DFT results

When Mg$_6$InGa$_6$ (Immm) is calculated with DFT (r2SCAN), the shear modulus is 13.9 GPa, the Young's modulus is 38.2 GPa, the Poisson ratio is 0.38, the density is 4.35 g/cm³, the hydrostatic bulk modulus is 51.8 GPa and the universal anisotropy index is 0.16.
We ran DFT (r2SCAN) on CaPdIn (Pnma) and found that its shear modulus is 24.4 GPa, its Young's modulus is 65.3 GPa, its Poisson ratio is 0.34, its density is 6.39 g/cm³, its hydrostatic bulk modulus is 67.3 GPa and its universal anisotropy index is 0.73.
We ran DFT (r2SCAN) on Mn$_3$NiP$_2$ (Pmc2$_1$) and found that its shear modulus is 68.4 GPa, its Young's modulus is 167 GPa, its Poisson ratio is 0.22, its density is 6.24 g/cm³, its hydrostatic bulk modulus is 97.8 GPa and its universal anisotropy index is 0.07.
We ran DFT (r2SCAN) on EuCu2Ge2 (I4/mmm) and found that its shear modulus is 51.9 GPa, its Young's modulus is 131 GPa, its Poisson ratio is 0.26, its density is 7.98 g/cm³, its hydrostatic bulk modulus is 89.2 GPa and its universal anisotropy index is 0.25.
We ran DFT (r2SCAN) on Pb(N$_3$)Cl (P2$_1$/m) and found that its shear modulus is 20.3 GPa, its Young's modulus is 53.1 GPa, its Poisson ratio is 0.31, its density is 5.51 g/cm³, its hydrostatic bulk modulus is 44.9 GPa and its universal anisotropy index is 1.2.
When fresnoite-type Ba$_2$TiGe$_2$O$_8$ (P4bm) is calculated with DFT (r2SCAN), the shear modulus is 14.3 GPa, the Young's modulus is 40.4 GPa, the Poisson ratio is 0.41, the density is 4.80 g/cm³, the hydrostatic bulk modulus is 72.6 GPa and the universal anisotropy index is 58. Experiment gives it a density of 4.89 g/cm³ (fresnoite type, powder, X-ray).
We ran DFT (r2SCAN) on Sc4Ru2PdZn (R-3m) and found that its shear modulus is 47.9 GPa, its Young's modulus is 128 GPa, its Poisson ratio is 0.33, its density is 6.75 g/cm³, its hydrostatic bulk modulus is 128 GPa and its universal anisotropy index is 0.16.
We ran DFT (r2SCAN) on HfTiInC (P63mc) and found that its shear modulus is 102 GPa, its Young's modulus is 245 GPa, its Poisson ratio is 0.20, its density is 8.98 g/cm³, its hydrostatic bulk modulus is 136 GPa and its universal anisotropy index is 0.06.
We ran DFT (r2SCAN) on La$_6$GaSn$_2$ (P$\bar{6}$2m) and found that its shear modulus is 19.6 GPa, its Young's modulus is 51.3 GPa, its Poisson ratio is 0.31, its density is 6.27 g/cm³, its hydrostatic bulk modulus is 45.0 GPa and its universal anisotropy index is 0.11.
When LaScNiP$_2$ (P6$_3$mc) is calculated with DFT (r2SCAN), the shear modulus is 70.1 GPa, the Young's modulus is 174 GPa, the Poisson ratio is 0.24, the density is 5.31 g/cm³, the hydrostatic bulk modulus is 111 GPa and the universal anisotropy index is 0.04.
We ran r2SCAN+rVV10 on ZrSe$_2$Cl$_{12}$ (Fdd2) and found that its shear modulus is 8.0 GPa, its Young's modulus is 20.1 GPa, its Poisson ratio is 0.25, its density is 2.83 g/cm³, its hydrostatic bulk modulus is 13.4 GPa and its universal anisotropy index is 0.54.
When RbRe3Br10 (C2/m) is calculated with r2SCAN+rVV10, the shear modulus is 6.5 GPa, the Young's modulus is 17.3 GPa, the Poisson ratio is 0.33, the density is 5.89 g/cm³, the hydrostatic bulk modulus is 15.5 GPa and the universal anisotropy index is 2.7.
We ran DFT (r2SCAN) on Ba$_2$NdNbO$_6$ (Fm$\bar{3}$m) and found that its shear modulus is 64.3 GPa, its Young's modulus is 167 GPa, its Poisson ratio is 0.30, its density is 6.28 g/cm³, its hydrostatic bulk modulus is 141 GPa and its universal anisotropy index is 1.1. As measured, Ba2NdNbO6 (Fm-3m) has a density of 6.534 g/cm³.
When CsScUSe$_5$ (Cmcm) is calculated with r2SCAN+rVV10, the shear modulus is 16.8 GPa, the Young's modulus is 43.4 GPa, the Poisson ratio is 0.29, the density is 5.86 g/cm³, the hydrostatic bulk modulus is 33.7 GPa and the universal anisotropy index is 1.1.
We ran DFT (r2SCAN) on Al$_3$RhS$_6$ (R$\bar{3}$) and found that its shear modulus is 54.5 GPa, its Young's modulus is 135 GPa, its Poisson ratio is 0.24, its density is 3.57 g/cm³, its hydrostatic bulk modulus is 86.8 GPa and its universal anisotropy index is 0.29.
We ran r2SCAN+rVV10 on C$_{10}$H$_{11}$ClO$_2$ (P$\bar{1}$) and found that its shear modulus is 5.6 GPa, its Young's modulus is 14.8 GPa, its Poisson ratio is 0.31, its density is 1.50 g/cm³, its hydrostatic bulk modulus is 11.8 GPa and its universal anisotropy index is 3.9.
When Zr5Ge3N (P63/mcm) is calculated with DFT (r2SCAN), the shear modulus is 99.1 GPa, the Young's modulus is 244 GPa, the Poisson ratio is 0.23, the density is 7.29 g/cm³, the hydrostatic bulk modulus is 151 GPa and the universal anisotropy index is 0.05.
We ran r2SCAN+U+rVV10 on MnF$_4$ (P2$_1$/c) and found that its shear modulus is 21.1 GPa, its Young's modulus is 50.7 GPa, its Poisson ratio is 0.20, its density is 3.72 g/cm³, its hydrostatic bulk modulus is 25.4 GPa and its universal anisotropy index is 1.1.
When Sr$_2$NiGe (R3m) is calculated with r2SCAN+rVV10, the shear modulus is 10.4 GPa, the Young's modulus is 27.6 GPa, the Poisson ratio is 0.33, the density is 4.10 g/cm³, the hydrostatic bulk modulus is 25.1 GPa and the universal anisotropy index is 4.9.
We ran DFT (r2SCAN) on La2Rh3IrSi4 (P-4m2) and found that its shear modulus is 59.3 GPa, its Young's modulus is 158 GPa, its Poisson ratio is 0.33, its density is 8.43 g/cm³, its hydrostatic bulk modulus is 156 GPa and its universal anisotropy index is 0.12.
We ran r2SCAN+U+rVV10 on Tl$_2$VBr$_2$Cl$_4$ (C2/m) and found that its shear modulus is 6.1 GPa, its Young's modulus is 16.7 GPa, its Poisson ratio is 0.38, its density is 5.29 g/cm³, its hydrostatic bulk modulus is 22.3 GPa and its universal anisotropy index is 5.0.
We ran DFT (r2SCAN) on V$_3$Ru (Cmcm) and found that its shear modulus is 96.4 GPa, its Young's modulus is 255 GPa, its Poisson ratio is 0.32, its density is 8.01 g/cm³, its hydrostatic bulk modulus is 240 GPa and its universal anisotropy index is 0.54.
When Ti4CoN2 (Cmcm) is calculated with DFT (r2SCAN), the shear modulus is 138 GPa, the Young's modulus is 342 GPa, the Poisson ratio is 0.24, the density is 5.65 g/cm³, the hydrostatic bulk modulus is 215 GPa and the universal anisotropy index is 0.05.
When Mg$_3$Rh$_4$B$_2$ (P2/m) is calculated with DFT (r2SCAN), the shear modulus is 66.4 GPa, the Young's modulus is 172 GPa, the Poisson ratio is 0.29, the density is 7.19 g/cm³, the hydrostatic bulk modulus is 136 GPa and the universal anisotropy index is 0.86.
When ScCuGe (P$\bar{6}$2m) is calculated with DFT (r2SCAN), the shear modulus is 75.3 GPa, the Young's modulus is 185 GPa, the Poisson ratio is 0.23, the density is 6.23 g/cm³, the hydrostatic bulk modulus is 114 GPa and the universal anisotropy index is 0.14.
When NdSb (Fm-3m) is calculated with r2SCAN+rVV10, the shear modulus is 37.6 GPa, the Young's modulus is 93.7 GPa, the Poisson ratio is 0.25, the density is 6.84 g/cm³, the hydrostatic bulk modulus is 61.7 GPa and the universal anisotropy index is 1.5.
When Ag(VO)$_2$(PO$_4$)$_2$ (P2$_1$/c) is calculated with r2SCAN+U, the shear modulus is 37.6 GPa, the Young's modulus is 98.0 GPa, the Poisson ratio is 0.30, the density is 3.97 g/cm³, the hydrostatic bulk modulus is 80.8 GPa and the universal anisotropy index is 0.74.
When Y$_2$Co$_3$NiGe$_4$ (P$\bar{4}$m2) is calculated with DFT (r2SCAN), the shear modulus is 50.5 GPa, the Young's modulus is 135 GPa, the Poisson ratio is 0.34, the density is 7.46 g/cm³, the hydrostatic bulk modulus is 136 GPa and the universal anisotropy index is 0.66.
We ran DFT (r2SCAN) on Sr$_4$Zr$_3$O$_{10}$ (I4/mmm) and found that its shear modulus is 83.7 GPa, its Young's modulus is 211 GPa, its Poisson ratio is 0.26, its density is 5.19 g/cm³, its hydrostatic bulk modulus is 147 GPa and its universal anisotropy index is 0.28.
When Y4MgSe5 (I4/m) is calculated with DFT (r2SCAN), the shear modulus is 36.7 GPa, the Young's modulus is 95.3 GPa, the Poisson ratio is 0.30, the density is 5.51 g/cm³, the hydrostatic bulk modulus is 78.8 GPa and the universal anisotropy index is 1.8.
We ran DFT (r2SCAN) on Sr8ZnGa2 (C2/m) and found that its shear modulus is 10.7 GPa, its Young's modulus is 26.7 GPa, its Poisson ratio is 0.25, its density is 3.51 g/cm³, its hydrostatic bulk modulus is 16.9 GPa and its universal anisotropy index is 1.3.
When InAlWO6 (P-31c) is calculated with DFT (r2SCAN), the shear modulus is 89.1 GPa, the Young's modulus is 231 GPa, the Poisson ratio is 0.29, the density is 7.09 g/cm³, the hydrostatic bulk modulus is 182 GPa and the universal anisotropy index is 0.23.